First-principles data

We ran hybrid DFT (HSE06) on Na$_{2}$HgO$_{2}$ (No. 139) and found that its energy of formation is -1.06 eV/atom. We ran DFT (PBEsol) on ScZr$_{2}$In (No. 123) and found that its shear modulus is 45 GPa and its Young's modulus is 116 GPa.